Computed values

r2SCAN+rVV10 gives Ge incorporated on the Si sublattice in SnZn$_{2}$SiP$_{4}$ (No. 82) (substitution level 1/5) a ΔE$_{sub}$ of 0.46 eV.
DFT-HSE06 predicts that Nb incorporated on the Ga sublattice in hexagonal GaYO$_{3}$ (No. 185) (substitution level 1/6) has a ΔE$_{sub}$ of -0.05 eV.
WC predicts that Mo incorporated on the vanadium sublattice in V$_{2}$AgScO$_{7}$ (No. 5) (substitution level 1/6) (remark: doubtful: it includes the strain energy of another functional's geometry) has a ΔE$_{sub}$ of 2.59 eV.
DFT-HSE06 gives Mg incorporated on the Si sublattice in YSi$_{2}$ (No. 191) (substitution level 1/16) a ΔE$_{sub}$ of -0.06 eV.
rVV10 gives As incorporated on the Se sublattice (next to 1 Mo and 2 Nb) in Mo$_{3}$NbS$_{6}$Se$_{2}$ (No. 6) (substitution level 1/4) a ΔE$_{sub}$ of 1.54 eV.
DFT-HSE06 predicts that As incorporated on the P sublattice (site 3 of 4) in Ga$_{7}$InP$_{8}$ (No. 38) (substitution level 1/16) (remark: doubtful: it includes the strain energy of another functional's geometry) has a ΔE$_{sub}$ of 0.12 eV.
MACE-MPA-0 (machine-learned potential) predicts that N incorporated on the O sublattice in Bi$_{2}$YbO$_{4}$I (No. 123) (substitution level 1/16) has a ΔE$_{sub}$ of 4.61 eV.
DFT-r2SCAN gives Au incorporated on the Pd sublattice (site 1 of 2) in D022 Pd$_{3}$Nb (substitution level 1/27) a ΔE$_{sub}$ of 0.36 eV.
SevenNet-0 (machine-learned potential) gives Co incorporated on the Ni sublattice (site 4 of 5) in ZnNi$_{14}$Nb (No. 123) (substitution level 1/28) a ΔE$_{sub}$ of 0.42 eV.
PET-MAD-S 1.6+D3(BJ) (machine-learned potential) predicts that Ra substituting for Cs in CsZn4As3 (P4/mmm) (1 in 4) has a ΔE$_{sub}$ of -0.95 eV.
r2SCAN+rVV10 gives Mn substituting for Ga (site 1 of 2) in monoclinic Ga2S3 (Cc) (1 in 24) (remark: doubtful: it includes the strain energy of another functional's geometry) a ΔE$_{sub}$ of 0.58 eV.
DFT-r2SCAN predicts that Cd incorporated on the Ga sublattice in Ga$_{2}$FeRu$_{3}$ (No. 123) (substitution level 1/8) has a ΔE$_{sub}$ of 1.97 eV.
DFT-PBEsol gives Hg incorporated on the Au sublattice (10-fold site) in Au$_{6}$Pd (No. 123) (substitution level 1/24) a ΔE$_{sub}$ of -0.28 eV.
optB88-vdW gives K substituting for Sr (12-fold site) in Sr2Ta2O7 (Cmcm) (1 in 8) (remark: doubtful: it includes the strain energy of another functional's geometry) a ΔE$_{sub}$ of 4.47 eV.
r2SCAN+D3(BJ) predicts that Bi incorporated on the Sn sublattice (site 3 of 3) in Sn$_{3}$Pt$_{2}$MgSr$_{2}$ (No. 8) (substitution level 1/12) has a ΔE$_{sub}$ of 0.49 eV.
rVV10 gives Sr incorporated on the Rb sublattice in NbRbOBr$_{4}$ (No. 5) (substitution level 1/4) a ΔE$_{sub}$ of -1.52 eV.
DFT-HSE06 predicts that Zr incorporated on the Nb sublattice (6-fold site) in Nb$_{2}$Ba$_{2}$O$_{7}$ (No. 36) (substitution level 1/8) has a ΔE$_{sub}$ of 1.16 eV.
MACE-MPA-0+D3(BJ) (machine-learned potential) gives Ce incorporated on the Hf sublattice in HfS$_{3}$ (No. 11) (substitution level 1/12) a ΔE$_{sub}$ of -0.04 eV.
DFT-r2SCAN gives O incorporated on the N sublattice (site 3 of 4) in Ti$_{3}$Hf$_{3}$C$_{2}$N$_{4}$ (No. 99) (substitution level 1/16) (remark: doubtful) a ΔE$_{sub}$ of -1.71 eV.
r2SCAN+D3(BJ)-ATM gives Mg incorporated on the Ge sublattice in Y$_{5}$Ge$_{3}$ (No. 193) (substitution level 1/12) a ΔE$_{sub}$ of 3.30 eV.
r2SCAN+rVV10 predicts that Cd incorporated on the Si sublattice (6-fold site) in benitoite-type BaSi$_{4}$O$_{9}$ (substitution level 1/8) has a ΔE$_{sub}$ of 9.60 eV.
DFT-PBEsol predicts that I incorporated on the Cl sublattice (site 1 of 2) in SnCdNa$_{2}$Cl$_{6}$ (No. 146) (substitution level 1/24) has a ΔE$_{sub}$ of 0.81 eV.
DFT-r2SCAN predicts that a Pb substitutional in Si-III (substitution level 1/64) has a ΔE$_{sub}$ of 1.24 eV.
DFT (LDA) predicts that In incorporated on the Mg sublattice (site 3 of 3) in Zn$_{3}$Cd$_{2}$Mg$_{3}$S$_{8}$ (No. 6) (substitution level 1/6) (remark: doubtful: it includes the strain energy of another functional's geometry) has a ΔE$_{sub}$ of 2.92 eV.